Simulation summary

- La6Co2Pt (space group P-31m, #162): r2SCAN+rVV10 wavelength of the reflectance dip 580 nm, reflectance at the local minimum of the reflection spectrum 51 %
- Mg2Pd3Si2 (space group R3m, #160): DFT-r2SCAN wavelength of the reflectance dip 440 nm, reflectance at the local minimum of the reflection spectrum 19 %
- Ba3Pt2Sb3 (space group Cmcm, #63): r2SCAN+rVV10 wavelength of the reflectance dip 390 nm, reflectance at the local minimum of the reflection spectrum 31 %
- BiIn2SnSe4 (space group P2/m, #10): r2SCAN+rVV10 wavelength of the reflectance dip 410 nm, reflectance at the local minimum of the reflection spectrum 51 %
- Mg2NiRuSb2 (space group Ibam, #72): DFT-r2SCAN wavelength of the reflectance dip 480 nm, reflectance at the local minimum of the reflection spectrum 32 %
- Ge2AsS2 (space group C2/m): r2SCAN+rVV10 wavelength of the reflectance dip 520 nm, reflectance at the local minimum of the reflection spectrum 27 %
- Sc2HfPd3 (space group Cmmm, #65): DFT-r2SCAN wavelength of the reflectance dip 440 nm, reflectance at the local minimum of the reflection spectrum 22 %
- AgZnAl4 (space group C2/m, #12): DFT-r2SCAN wavelength of the reflectance dip 720 nm, reflectance at the local minimum of the reflection spectrum 80 %